{"compound": "O2 V1", "space_group": "No. 1", "method": "r²SCAN+U shifted to the HSE06 gap", "refractive index at 589 nm at 36° to the c axis": 3.19, "principal refractive index at 589 nm (30° from a)": 3.57, "index of refraction at 589 nm along a principal axis tilted 25° from b": 3.63}